First-principles data

* pentamolybdenum trisilicide (I4/mcm, No. 140), 0.2 at.% excess Mo: RPBE + dilute-defect thermodynamics (remark: the same calculation in r2SCAN missed its lab check on diffusion in compounds; a lower path may exist) effective activation energy for divacancy-mediated diffusion along the c axis at 300 °C (formation + migration) 3.93 eV
* Al3Ti (I4/mmm), 0.2 at.% excess Ti, D022 structure: PBEsol + dilute-defect thermodynamics (remark: the same calculation in r2SCAN missed its lab check on diffusion in compounds; a lower path may exist) effective activation energy for divacancy-mediated diffusion along the c axis at 300 °C (formation + migration) 6.24 eV
* nickel monoaluminide (Pm-3m, No. 221), 0.2 at.% excess Al: PBEsol + dilute-defect thermodynamics (remark: the same calculation in r2SCAN missed its lab check on diffusion in compounds; a lower path may exist) effective diffusion activation energy at 300 °C, divacancy mechanism, including formation and migration terms 3.34 eV, total effective activation energy Q for diffusion by Al_i at 300 °C, sum of interstitial formation and migration terms 5.11 eV
* zirconium trialuminide (Pm-3m, No. 221), 0.2 at.% excess Zr: PBEsol + dilute-defect thermodynamics (remark: the same calculation in r2SCAN missed its lab check on diffusion in compounds; a lower path may exist) effective diffusion activation energy at 300 °C, divacancy mechanism, including formation and migration terms 4.24 eV